{"compound": "WTiMo2Te8", "space_group": "Cm", "system": "+0.5% biaxial strain in the (100) plane", "method": "rev-vdW-DF2", "lattice constant a [Å]": 28.21, "lattice constant b [Å]": 3.587, "lattice constant c [Å]": 6.246, "density [g/cm³]": 7.782, "mean distance to the nearest neighbour [Å]": 2.741, "shortest distance from W to its first shell of neighbours [Å]": 2.744}